DFT results

oxygen interstitial near the heterointerface of an amorphous HfO₂ film on amorphous In₃GaZn₂O₈ (0.3 Å into the amorphous In3GaZn2O8 from interface 2, bonded to 1 Hf + 1 In + 1 O at charge 0, bonded to 2 Hf + 1 In at charge -2) was studied in hybrid DFT (HSE06) (remark: one site in one model; a metastable level; the glass itself may hold the carrier; not converged with the cell's size; its depth differs with its charge; this method missed its lab check), where its (-1/-2) charge transition level above the VBM of amorphous In₃GaZn₂O₈ equals 1.48 eV, its thermodynamic transition level (-1/-2), energy below the conduction band minimum of amorphous In₃GaZn₂O₈ equals 0.78 eV, its (-1/-2) charge transition level above the VBM of amorphous HfO₂ equals 1.46 eV and its thermodynamic transition level (-1/-2), energy below the conduction band minimum of amorphous HfO₂ equals 4.10 eV.

oxygen interstitial near the heterointerface of an amorphous Al₂O₃ film on amorphous In₃GaZn₂O₈ (2.8 Å into the amorphous In3GaZn2O8 from interface 1, bonded to 1 In + 1 O + 1 Zn at charge +2, bonded to 1 Al + 2 In + 1 Zn at charge -2) was studied in TASK (remark: one site in one model; a metastable level in HSE06; the glass itself may hold the carrier; not converged with the cell's size; its depth differs with its charge; the same calculation in HSE06 missed its lab check), where its (0/-1) charge transition level above the VBM of amorphous In₃GaZn₂O₈ equals 1.12 eV.